Sc5Ga3Al (space group P6_3/mcm)
functional: DFT (r2SCAN)
⟨V_Bader⟩(Sc): 12.8 Å³
⟨V_Bader⟩(Ga): 30.1 Å³
⟨V_Bader⟩(Al): 23.0 Å³

Ga3Se4 (space group P-43m)
functional: r2SCAN+rVV10
⟨V_Bader⟩(Ga): 16.2 Å³
⟨V_Bader⟩(Se): 32.1 Å³